Simulation summary

DFT-HSE06 gives a Ge vacancy near the interface of HfO2 on Ge(001) (4.7 Å into the Ge from interface 1, the upper (001) face of Ge against HfO2, at a site bonded to 4 Ge) (remark: one site in one model; one charge is only metastable; not converged with the cell's size; this method missed its lab check) a transition level above valence band of Ge (-2/-3) of 0.74 eV, a transition level below conduction band of Ge (-2/-3) of -0.07 eV, a transition level above valence band of amorphous HfO2 (-2/-3) of 2.57 eV, a transition level below conduction band of amorphous HfO2 (-2/-3) of 2.98 eV, a transition level above valence band of Ge (-3/-4) of 1.02 eV and a transition level below conduction band of Ge (-3/-4) of -0.36 eV.
TASK predicts that interstitial H near the interface of GeO2 on Ge(001) (0.3 Å into the amorphous GeO2 from interface 1, bonded to 1 O at charge +1, bonded to 1 Ge at charge -1) (remark: one site in one model; one charge is only metastable; includes a wider rearrangement of the stack; the H stays a proton, with its electrons on the stack's own atoms; not converged with the cell's size; the same calculation in HSE06 missed its lab check) has a transition level above valence band of Ge (+1/0) of 1.61 eV and a transition level above valence band of Ge (0/-1) of -0.96 eV.
DFT-r2SCAN gives the V_O + 2H defect close to the Al2O3/Ge(001) interface (0.4 Å into the amorphous Al2O3 from interface 1, the upper (001) face of Ge against Al2O3) (remark: one site in one model; one charge is only metastable; includes a wider rearrangement of the stack; its rebonding leaves an atom further out short of a bond; the same calculation in HSE06 missed its lab check) a transition level above valence band of Ge (+2/+1) of -0.09 eV.